wurtzite GaN (P63mc), F on N's site next to a vacancy of Ga, charge +1, spin 1, about Cs symmetry, nucleus: Ga with 4 N at 1.93 to 1.94 Å, 1.93 Å from the atom with the most spin, mean of 2 alike
functional: DD-PBE0 on HSE06 geometries
remark: the ground state is unsure
CQ(⁶⁹Ga): 6.53 MHz
Voronoi spin population of the atom: 0.000 electrons

β-Ga2O3, Na_Ga center, charge -1, spin 1/2, on the Ga site with 6 O at a mean 2.00 Å, about C1 symmetry, nucleus: Ga with 4 O at 1.83 to 1.85 Å, 3.16 Å from the atom with the most spin
functional: PBEsol on HSE06 geometries
CQ(⁶⁹Ga): 12.9 MHz
Voronoi spin population of the atom: -0.002 electrons

ZnGaInO4 (P2/m), V_Ga center, Ga and Zn ordered in rows, charge 0, spin 1/2, about C1 symmetry, nucleus: Ga with 4 O at 1.78 to 1.89 Å, 4.01 Å from the atom with the most spin
functional: r2SCAN on HSE06 geometries
remark: the state is in doubt
CQ(⁶⁹Ga): -22.6 MHz
Voronoi spin population of the atom: 0.000 electrons